We ran r²SCAN+rVV10 on TiO<sub>2</sub>:Al (rutile, 2 Al_Ti + 1 V_O in 16 f.u.) (lowest arrangement found, (101) film strained 50% of the way to the lattice of RuO2, space group P1) (remark: not checked against measurements; the rutile cell can't hold a distortion that may lower it; for one orientation of the dopants) and found that its average length of the bonds to aluminum is 1.898 Å, its d<sub>min</sub> of Al bonds is 1.863 Å, its effective coordination number (ECN) of aluminum is 6, its maximum deviation of aluminum from its ideal crystallographic position is 0.07 Å, its average length of the bonds to titanium is 1.933 Å and its d<sub>min</sub> of Ti bonds is 1.754 Å.
When rutile TiO2 with 2 Al for Ti and 1 O vacancy in 16 formula units (lowest arrangement found, (110) film at +1% biaxial strain, space group Cm) is calculated with r²SCAN+rVV10 (remark: not checked against measurements; the rutile cell can't hold a distortion that may lower it; for one orientation of the dopants), the average length of the bonds to aluminum is 1.911 Å, the d<sub>min</sub> of Al bonds is 1.871 Å, the effective coordination number (ECN) of aluminum is 5.9, the maximum deviation of aluminum from its ideal crystallographic position is 0.07 Å, the average length of the bonds to titanium is 1.942 Å and the d<sub>min</sub> of Ti bonds is 1.758 Å.
We ran r²SCAN+rVV10 on anatase TiO2 with 2 Al for Ti and 2 Cl for O in 8 formula units (lowest arrangement found, stress-free, space group P-1) (remark: not checked against measurements) and found that its average length of the bonds to aluminum is 1.838 Å, its effective coordination number (ECN) of aluminum is 4.1, its average length of the bonds to titanium is 1.910 Å and its effective coordination number (ECN) of titanium is 5.2.
When the 180° domain wall parallel to (31-40) in AlP (wurtzite, P6_3mc) (IDB*-type boundary kinked every 3½ cells, advancing by displacement of its kinks, biaxially strained by +3% in the plane normal to the polar axis) is calculated with r²SCAN+rVV10, the average bond length of Al in the domain interior is 2.406 Å, the mean Al bond length at the domain wall is 2.402 Å and the mean bond length about Al atoms at the energy maximum along the wall-migration path is 2.399 Å.
We ran r²SCAN+rVV10 on the 180° domain wall parallel to (11-20) in Al<sub>0.750</sub>Mg<sub>0.125</sub>Hf<sub>0.125</sub>N (wurtzite, P6_3mc) (armchair-type inversion domain boundary, one disorder realization with 240 sites) and found that its average bond length of Al in the domain interior is 1.906 Å, its average bond length of Mg in the domain interior is 2.051 Å, its average bond length of Hf in the domain interior is 2.034 Å, its mean Al bond length at the domain wall is 1.902 Å, its mean Mg bond length at the domain wall is 2.037 Å and its mean Hf bond length at the domain wall is 2.033 Å.
When the 180° domain wall on (10-10) in wurtzite Al0.574Mg0.213Zr0.213N (the zigzag inversion boundary IDB*, one random arrangement of 216 sites) is calculated with r²SCAN+rVV10, the average bond length of Al in the domain interior is 1.913 Å, the average bond length of Mg in the domain interior is 2.086 Å, the average bond length of Zr in the domain interior is 2.085 Å, the mean Al bond length at the domain wall is 1.911 Å, the mean Mg bond length at the domain wall is 2.094 Å and the mean Zr bond length at the domain wall is 2.082 Å.
We ran r²SCAN+rVV10 on the 180° domain wall on (11-20) in wurtzite Al0.500Sc0.500N (the armchair inversion boundary, one random arrangement of 240 sites) and found that its average bond length of Al in the domain interior is 1.922 Å, its average bond length of Sc in the domain interior is 2.150 Å, its mean Al bond length at the domain wall is 1.923 Å and its mean Sc bond length at the domain wall is 2.175 Å.
We ran r²SCAN+rVV10 on rutile TiO2 with 1 Al for Ti and 1 interstitial H in 8 formula units (lowest arrangement found, (110) film clamped to the lattice of MoO2, space group P1) (remark: not checked against measurements) and found that its average length of the bonds to aluminum is 1.866 Å, its d<sub>min</sub> of Al bonds is 1.833 Å, its effective coordination number (ECN) of aluminum is 5.2, its maximum deviation of aluminum from its ideal crystallographic position is 0.18 Å, its average length of the bonds to titanium is 1.918 Å and its d<sub>min</sub> of Ti bonds is 1.816 Å.
When TiO<sub>2</sub>:Al (rutile, 2 Al_Ti + 1 V_O in 8 f.u.) (lowest arrangement found, (110) film strained 50% of the way to the lattice of SnO2, space group P1) is calculated with r²SCAN+rVV10 (remark: not checked against measurements), the average length of the bonds to aluminum is 1.903 Å, the d<sub>min</sub> of Al bonds is 1.803 Å, the effective coordination number (ECN) of aluminum is 5.4, the maximum deviation of aluminum from its ideal crystallographic position is 0.32 Å, the average length of the bonds to titanium is 1.934 Å and the d<sub>min</sub> of Ti bonds is 1.774 Å.
When a Ruddlesden-Popper Sr<sub>4</sub>Ti<sub>3</sub>O<sub>10</sub> supercell (2 f.u.) containing 1 La on the Sr sublattice and 1 Al on the Ti sublattice (minimum-energy configuration among those examined, symmetry C2, at zero applied stress) is calculated with r²SCAN+rVV10 (remark: not checked against measurements), the average length of the bonds to aluminum is 1.923 Å, the d<sub>min</sub> of Al bonds is 1.900 Å, the effective coordination number (ECN) of aluminum is 6, the maximum deviation of aluminum from its ideal crystallographic position is 0.06 Å and the maximum deviation of oxygen from its ideal crystallographic position is 0.31 Å.
We ran r²SCAN+rVV10 on perovskite (CaTiO<sub>3</sub>)_8 containing 1 Ca-site Y and 1 Ti-site Al (one SQS realization, zero-stress geometry, s.g. P1) (remark: not checked against measurements) and found that its average length of the bonds to aluminum is 1.923 Å, its d<sub>min</sub> of Al bonds is 1.911 Å, its effective coordination number (ECN) of aluminum is 6, its maximum deviation of aluminum from its ideal crystallographic position is 0.03 Å and its maximum deviation of oxygen from its ideal crystallographic position is 0.54 Å.
We ran r²SCAN+rVV10 on the 180° domain wall parallel to (10-10) in Al<sub>0.741</sub>Mg<sub>0.130</sub>Ti<sub>0.130</sub>N (wurtzite, P6_3mc) (zigzag inversion domain wall IDB*, one random distribution of the alloying elements, 216 sites in the model) and found that its average bond length of Al in the domain interior is 1.897 Å, its average bond length of Mg in the domain interior is 2.045 Å, its average bond length of Ti in the domain interior is 1.928 Å, its mean Al bond length at the domain wall is 1.892 Å, its mean Mg bond length at the domain wall is 2.047 Å and its mean Ti bond length at the domain wall is 1.926 Å.
We ran r²SCAN+rVV10 on rutile TiO2 with 1 Al for Ti and 1 F for O in 8 formula units (lowest arrangement found, (110) film at +2% biaxial strain, space group P1) (remark: not checked against measurements) and found that its average length of the bonds to aluminum is 1.920 Å, its d<sub>min</sub> of Al bonds is 1.893 Å, its effective coordination number (ECN) of aluminum is 5.9, its maximum deviation of aluminum from its ideal crystallographic position is 0.04 Å, its average length of the bonds to titanium is 1.950 Å and its d<sub>min</sub> of Ti bonds is 1.801 Å.
When the 180° domain wall parallel to (11-20) in Al<sub>0.583</sub>Mg<sub>0.208</sub>Zr<sub>0.208</sub>N (wurtzite, P6_3mc) (armchair-type inversion domain boundary, one disorder realization with 240 sites) is calculated with r²SCAN+rVV10, the average bond length of Al in the domain interior is 1.915 Å, the average bond length of Mg in the domain interior is 2.070 Å, the average bond length of Zr in the domain interior is 2.081 Å, the mean Al bond length at the domain wall is 1.912 Å, the mean Mg bond length at the domain wall is 2.077 Å and the mean Zr bond length at the domain wall is 2.080 Å.
When the 180° domain wall parallel to (11-20) in Al<sub>0.917</sub>In<sub>0.083</sub>N (wurtzite, P6_3mc) (armchair-type inversion domain boundary, one disorder realization with 240 sites) is calculated with r²SCAN+rVV10, the average bond length of Al in the domain interior is 1.896 Å, the average bond length of In in the domain interior is 2.105 Å, the mean Al bond length at the domain wall is 1.888 Å and the mean In bond length at the domain wall is 2.102 Å.
We ran r²SCAN+rVV10 on the 180° domain wall parallel to (10-10) in Al<sub>0.796</sub>B<sub>0.204</sub>N (wurtzite, P6_3mc) (zigzag inversion domain wall IDB*, one random distribution of the alloying elements, 216 sites in the model) and found that its average bond length of Al in the domain interior is 1.877 Å, its average bond length of B in the domain interior is 1.646 Å, its mean Al bond length at the domain wall is 1.872 Å and its mean B bond length at the domain wall is 1.639 Å.
We ran r²SCAN+rVV10 on the 8-formula-unit anatase TiO<sub>2</sub> cell containing 2 Al_Ti and 1 oxygen vacancy (V_O) (stress-free P-1 cell, most stable atomic arrangement found) (remark: not checked against measurements; the anatase cell is partly reconstructed; a lower form of the anatase cell exists) and found that its average length of the bonds to aluminum is 1.819 Å, its effective coordination number (ECN) of aluminum is 4.8, its average length of the bonds to titanium is 1.931 Å and its effective coordination number (ECN) of titanium is 5.4.
When the 180° domain wall parallel to (10-10) in AlN (wurtzite, P6_3mc) (IDB* zigzag inversion domain boundary, +3% biaxial strain perpendicular to the c axis) is calculated with r²SCAN+rVV10, the average bond length of Al in the domain interior is 1.918 Å, the mean Al bond length at the domain wall is 1.915 Å and the mean bond length about Al atoms at the energy maximum along the wall-migration path is 1.929 Å.
When TiO<sub>2</sub>:Al,H (rutile, 1 Al_Ti + 1 H_i in 8 f.u.) (film orientation: (001), biaxial strain: +2%, space group: P1, configuration: lowest in energy found) is calculated with r²SCAN+rVV10 (remark: not checked against measurements), the average length of the bonds to aluminum is 1.926 Å, the d<sub>min</sub> of Al bonds is 1.886 Å, the effective coordination number (ECN) of aluminum is 5.9, the maximum deviation of aluminum from its ideal crystallographic position is 0.02 Å, the average length of the bonds to titanium is 1.949 Å and the d<sub>min</sub> of Ti bonds is 1.805 Å.
When TiO<sub>2</sub>:Al (rutile, 2 Al_Ti + 1 V_O in 16 f.u.) (lowest arrangement found, (110) film strained 50% of the way to the lattice of SnO2, space group Cm) is calculated with r²SCAN+rVV10 (remark: not checked against measurements; the rutile cell can't hold a distortion that may lower it; for one orientation of the dopants), the average length of the bonds to aluminum is 1.932 Å, the d<sub>min</sub> of Al bonds is 1.889 Å, the effective coordination number (ECN) of aluminum is 5.9, the maximum deviation of aluminum from its ideal crystallographic position is 0.08 Å, the average length of the bonds to titanium is 1.943 Å and the d<sub>min</sub> of Ti bonds is 1.762 Å.
We ran r²SCAN+rVV10 on the 180° domain wall parallel to (10-10) in Al<sub>0.926</sub>Y<sub>0.037</sub>B<sub>0.037</sub>N (wurtzite, P6_3mc) (zigzag inversion domain wall IDB*, one random distribution of the alloying elements, 216 sites in the model) and found that its average bond length of Al in the domain interior is 1.893 Å, its average bond length of Y in the domain interior is 2.172 Å, its average bond length of B in the domain interior is 1.678 Å, its mean Al bond length at the domain wall is 1.887 Å, its mean Y bond length at the domain wall is 2.286 Å and its mean B bond length at the domain wall is 1.669 Å.
We ran r²SCAN+rVV10 on the 180° domain wall on (10-10) in wurtzite Al0.750Ga0.250N (the zigzag inversion boundary IDB*, one random arrangement of 216 sites) and found that its average bond length of Al in the domain interior is 1.890 Å, its average bond length of Ga in the domain interior is 1.942 Å, its mean Al bond length at the domain wall is 1.884 Å and its mean Ga bond length at the domain wall is 1.938 Å.
When the 180° domain wall on (11-20) in wurtzite Al0.667Yb0.333N (the armchair inversion boundary, one random arrangement of 240 sites) is calculated with r²SCAN+rVV10, the average bond length of Al in the domain interior is 1.926 Å, the average bond length of Yb in the domain interior is 2.197 Å, the mean Al bond length at the domain wall is 1.920 Å and the mean Yb bond length at the domain wall is 2.224 Å.
We ran r²SCAN+rVV10 on perovskite (SrTiO<sub>3</sub>)_4 containing 1 Sr-site La and 1 Ti-site Al (film orientation: (110), biaxial strain: +2%, space group: P1, configuration: lowest in energy found) (remark: not checked against measurements; for one orientation of the dopants) and found that its average length of the bonds to aluminum is 1.935 Å, its d<sub>min</sub> of Al bonds is 1.914 Å, its effective coordination number (ECN) of aluminum is 6, its maximum deviation of aluminum from its ideal crystallographic position is 0.02 Å and its maximum deviation of oxygen from its ideal crystallographic position is 0.32 Å.